First-principles data

* amorphous In-Ga-Zn oxide (In:Ga:Zn = 4:2:3), O atom (neighbours Ga at 1.93 Å (which has 3 O), In at 2.07 Å (4 O), In at 2.09 Å (5 O), Zn at 2.21 Å (5 O); 2.95 Å from the defect) at an O vacancy holding one H (charge +1; as H on metal; the missing O was bonded to 1 In, 1 Ga and 1 Zn; nearest metals Ga at 1.9 Å, Zn at 2.3 Å, In at 2.6 Å, Zn at 3.0 Å and In at 3.5 Å): HSE06 ΔSCF on r2SCAN geometries (remark: not checked against measurements; a learned potential made the glass; without the cell's charged background, about 0.2 eV higher per unit of positive charge) O 1s BE shift vs. mean O BE of the defect-free film 0.51 eV
* atomistic model 4 of SiO2 on the basal planes of 4H-SiC, added O atom (bonded to 1 H at 0.96 Å and 1 C at 1.40 Å with an angle of 110°; 0.5 Å into the amorphous SiO2 from the interface at the Si face (0001) of 4H-SiC) at a C dangling bond (backed by three C, a C on a Si site of the top layer) with added OH (charge 0; 0.2 Å into the amorphous SiO2 from the interface at the Si face (0001) of 4H-SiC) in a stack: r2SCAN ΔSCF on HSE06 geometries (remark: atoms' shifts narrowly missed their lab check; one small model of the interface) ΔBE(O 1s) vs. the interior mean of defect-free amorphous SiO2 -0.36 eV
* alpha-alumina (R-3c), complex of a Ge substitutional on Al and a H interstitial, charge -2, atom: O with 3 Al at 1.80 to 1.91 Å and 1 Ge at 2.04 Å, 2.0 Å from the defect: r2SCAN ΔSCF (remark: such values missed their lab check) O 1s core-level shift relative to the perfect crystal -1.62 eV, initial-state O 1s binding-energy shift with respect to the pristine crystal -1.25 eV, core-hole screening component of the oxygen 1s XPS chemical shift vs. the defect-free crystal -0.37 eV
* amorphous Ga-Zn oxide (Ga:Zn = 1:2), O atom (neighbours Ga at 1.85 Å (which has 4 O), Zn at 1.97 Å (3 O), Zn at 2.06 Å (3 O), Zn at 2.09 Å (5 O); 2.75 Å from the defect) at an O vacancy (charge 0; the missing O was bonded to 1 Ga and 2 Zn; nearest metals Ga at 1.5 Å, Zn at 1.6 Å, Zn at 2.0 Å, Ga at 3.1 Å and Zn at 3.6 Å): HSE06 ΔSCF on r2SCAN geometries (remark: not checked against measurements; a learned potential made the glass) O 1s BE shift vs. mean O BE of the defect-free film -0.40 eV
* amorphous indium gallium zinc oxide with an atomic ratio of In:Ga:Zn = 1:3:6, O atom (of a hydroxyl; neighbours Zn at 1.94 Å (which has 3 O), Zn at 2.01 Å (4 O), Zn at 2.15 Å (4 O); H at 0.994 Å; 0.99 Å from the defect) at interstitial H (charge +1; as a hydroxyl; nearest metals Zn at 2.4 Å, Zn at 2.5 Å, Zn at 2.5 Å, Zn at 2.6 Å and Ga at 2.8 Å): LAK ΔSCF on r2SCAN geometries (remark: a learned potential made the glass; without the cell's charged background, about 0.2 eV higher per unit of positive charge) O 1s BE shift vs. mean O BE of the defect-free film 2.14 eV
* amorphous indium gallium zinc oxide with an atomic ratio of In:Ga:Zn = 2:1:1, O atom (neighbours Ga at 1.89 Å (which has 4 O), In at 2.11 Å (6 O), Zn at 2.14 Å (4 O), In at 2.25 Å (6 O); 3.95 Å from the defect) at an O vacancy (charge +2; the missing O was bonded to 2 In, 1 Ga and 1 Zn; nearest metals Zn at 2.2 Å, Ga at 2.4 Å, In at 2.4 Å, In at 2.6 Å and Zn at 3.5 Å): r2SCAN ΔSCF (remark: not checked against measurements; a learned potential made the glass; without the cell's charged background, about 0.2 eV higher per unit of positive charge) O 1s BE shift vs. mean O BE of the defect-free film 0.40 eV
* alpha-gallium nitride, complex of an O substitutional on N and a H interstitial, charge 0, atom: O with 4 Ga at 1.92 to 2.13 Å, part of the defect: HSE06 ΔSCF on r2SCAN geometries (remark: such values missed their lab check) O 1s core-level binding energy shift relative to substitutional O on the N site in charge state +1 -1.11 eV
* hydroxylated monoclinic HfO2(-111), with 2.3 terminal OH and 2.3 bridging OH per nm², O atom (bonded to C, and to Hf of the surface) of intact adsorbed hexafluoroacetylacetone (enol), coverage 0.76 per nm²: r2SCAN ΔSCF on r2SCAN+rVV10 geometries (remark: not checked against measurements; at best metastable, as a reacted form is lower; a bond of the surface opens) core-level O 1s binding-energy shift (relative to O bonded to C in gaseous Hhfac) -2.09 eV, initial-state part of the O 1s shift (relative to O bonded to C in gaseous Hhfac) -0.82 eV, final-state (screening) part of the O 1s shift (relative to O bonded to C in gaseous Hhfac) -1.27 eV